DFT results

According to PBEsol, a freestanding sheet of In$_{4}$Se$_{3}$S (in-plane ε$_{xx}$ = ε$_{yy}$ = +1.6%) has an effective mass of electrons of 0.18 mₑ.
At the r²SCAN level, LiLaZrTiO$_{6}$ in P2/m, monoclinic shows an effective mass of electrons of 0.77 mₑ.
At the PBE level, CsAu$_{2}$I$_{3}$ in Cmcm, orthorhombic shows an effective mass of electrons of 0.31 mₑ.
At the PBEsol level, Ba$_{3}$ZrTi$_{2}$O$_{9}$ in P4/mmm, tetragonal (shear strain of +4.5% between the [100] and [001] directions) shows an effective mass of electrons of 0.63 mₑ.
At the PBEsol level, SnSiO$_{4}$ in P2, monoclinic (biaxially strained by +0.8% in the (010) plane) shows an effective mass of electrons of 0.46 mₑ.
At the PBEsol+D3 level, CuGaCl$_{4}$ in Cmmm, orthorhombic (pressurized to 4 GPa) (remark: doubtful) shows an effective mass of electrons of 0.48 mₑ.
According to PBEsol, GaSc$_{2}$AlN$_{4}$ in P2/m, monoclinic (remark: doubtful) has an effective mass of electrons of 0.40 mₑ.
According to r2SCAN+rVV10, Ni$_{2}$P$_{2}$S$_{3}$Se$_{3}$ in R3, rhombohedral has an effective mass of electrons of 1.39 mₑ.